Task: estimate the HSE06 result for monoclinic AlBO₃ (aluminum orthoborate) (space group C2/c).
Answer: calculated E_g^dir 8.89 eV and D_calc 3.83 g/cc

Task: estimate the r2SCAN result for trigonal RbAu₃Se₂ (space group P3̄m1).
Answer: D_calc 7.77 g/cc, energy relative to competing phases -23 meV/atom and cohesive energy of the solid 3.18 eV per atom

Task: estimate the r2SCAN result for Ni4CdBi (space group F-43m).
Answer: magnetization M 0.00 μB per atom

Task: estimate the r2SCAN result for hexagonal ScAuIn (space group P6̄2m).
Answer: D_calc 9.67 g/cc, energy relative to competing phases 5 meV/atom, cohesive energy of the solid 4.03 eV per atom and electronic density of states at the Fermi level N(E_F) 0.23 per eV per atom